orthorhombic AlB₃N₂As₂ (Cmm2, No. 35) by hybrid DFT (HSE06) → calculated energy band gap 0.00 eV
tetragonal SrAuCuSi₂ (I-4m2, No. 119), uniaxial [001] strain of +0.8% by DFT (PBEsol) (remark: without LO-TO splitting) → highest Γ-point phonon frequency 366 cm⁻¹
tetragonal ordered Rb₀.₅K₁.₅In₂PbSn (I4mm, No. 107) by hybrid DFT (HSE06) (remark: doubtful) → average DOS within approximately ±0.4 eV of the Fermi level 0.205 states/eV per atom
trigonal Pt₃AuInSn (P3m1, No. 156) by DFT (r2SCAN) → average DOS within approximately ±0.2 eV of the Fermi level 0.385 states/eV per atom, intraband plasma frequency ωp (isotropic average) 6.670 eV, Drude ħω_p (ab-plane component) 7.133 eV, unscreened plasma frequency along c 5.633 eV, direction-averaged resistivity scaling figure of merit (ρ0λ) 10.11 10⁻¹⁶ Ω m², ρ0λ within the basal plane 9.242 10⁻¹⁶ Ω m²
SnGe2SiO8 (C2/m) by DFT (r2SCAN) → lowest optical-branch frequency at the BZ center (negative for an imaginary mode) 161.0 cm⁻¹, orientation-averaged phonon thermal conductivity at room temperature 17.94 W/(m·K), isotropic average of the lattice thermal conductivity tensor at room temperature in the absence of isotopic disorder 18.47 W/(m·K)
Zn3GaAl (P63mc) by PET-OMat-S (machine-learned potential) (remark: without LO-TO splitting) → highest Γ-point phonon frequency 219 cm⁻¹
rhombohedral RuAg₄ (R-3m, No. 166), with the lattice vectors of RuPt₄ by DFT (PBEsol) (remark: doubtful) → net magnetic moment μ 0.11 Bohr magnetons per atom
rhombohedral PbBi₂TiO₆ (R3, No. 146), with the lattice vectors of PbBi₂ZrO₆ by DFT (r2SCAN) (remark: without LO-TO splitting) → highest Γ-point phonon frequency 599 cm⁻¹
tetragonal AuCu₅Ga₂ (I4/mmm, No. 139) by r2SCAN+SOC → average DOS within approximately ±0.2 eV of the Fermi level 0.290 states/eV per atom
BaLa2Mn (R3m) by MACE-MPA-0 (machine-learned potential) → elastic stiffness constant C11 17.23 GPa, elastic stiffness constant C12 19.19 GPa, elastic stiffness constant C13 14.83 GPa, elastic stiffness constant C33 24.87 GPa, elastic stiffness constant C44 5.46 GPa
tetragonal MoCu₆Zn (P4/mmm, No. 123) by DFT (r2SCAN) → average volume per atom 12.3 Å^3/atom
monoclinic Li₂SnPbSe₃ (Cm, No. 8) by DFT (PBEsol) → average volume per atom 23.9 Å^3/atom
tetragonal CoNi₅ (P4/mmm, No. 123), under uniaxial strain of +1.6% in the [110] direction, other dimensions fixed by MEAM (force field) → strain energy 2.330 meV atom⁻¹, uniaxial normal stress (compression negative) 4.204 GPa
tetragonal Cs₂MgH₄ (I4/mmm, No. 139), uniaxial [100] strain of +0.8% by DFT (PBEsol) → lowest optical-branch frequency at the BZ center (negative for an imaginary mode) 62.28 cm⁻¹
orthorhombic Ca₄Ir₂Pt₂C₃N (Fmmm, No. 69) by DFT (PBEsol) (remark: without LO-TO splitting) → highest Γ-point phonon frequency 994 cm⁻¹
rhombohedral YCrF₆ (R-3, No. 148), -1.5% (0001) biaxial strain by PBE0 (remark: without LO-TO splitting) → highest Γ-point phonon frequency 647 cm⁻¹